* amorphous InGaZnO4 of low density (4.75 g/cm³), O atom (bonded to 1 In, 1 Ga and 1 Zn; 2.65 Å from the defect) at an O vacancy (charge 0; the missing O was bonded to 1 In, 1 Ga and 1 Zn; nearest metals In at 1.6 Å, Ga at 1.7 Å, Zn at 1.8 Å, In at 3.7 Å and Zn at 4.0 Å): LAK on r2SCAN geometries (remark: such values missed their lab check; a learned potential made the glass) ¹⁷O QCC (C_Q) 5.05 MHz